First-principles data

RbAgPuS₃ [Cmcm, orthorhombic] by r²SCAN+rVV10 → zz component of the Rb electric-field-gradient tensor in its principal axis system 2.49 ×10²¹ V/m², EFG asymmetry parameter η at the Rb site 0.06, absolute value of eQV_zz/h at the rubidium nucleus 8.04 MHz, highest nuclear quadrupole resonance frequency of rubidium 4.02 MHz, zz component of the Ag electric-field-gradient tensor in its principal axis system -4.51 ×10²¹ V/m², EFG asymmetry parameter η at the Ag site 0.17
SrPtAuSb2 [P21/m] by r2SCAN → cell volume per atom 24 A^3/atom
LiDyZrS₄ [Imma, orthorhombic] by r2SCAN → absolute value of eQV_zz/h at the zirconium nucleus 14.3 MHz, highest nuclear quadrupole resonance frequency of zirconium 4.30 MHz
CaNi₄Ir₂ [I4/mmm, tetragonal] by r2SCAN → bulk modulus B 185 GPa